First-principles data

According to r2SCAN meta-GGA, BaRhAsF (P4/nmm) has a CIE L* of 66, a redness (a*) of -2, a b* of 8 and a metric chroma C*<sub>ab</sub> of 9. According to r2SCAN meta-GGA, AlC<sub>2</sub>Hf<sub>4</sub>In (No. 164) has a CIE L* of 73, a redness (a*) of 4, a b* of 1 and a metric chroma C*<sub>ab</sub> of 4.